Computed values

The N_O-N_O associate in monoclinic hafnium oxide (charge +4, at a 3-fold site of O, C1 symmetry, local vibrational mode: the only one, mainly a stretch of N-N) was studied in DFT-r2SCAN (remark: its lab check passed, but had no case like this), where its harmonic wavenumber shift Δν for double ¹⁵N-for-¹⁴N substitution of the defect's two nitrogen atoms equals -75.5 cm-1.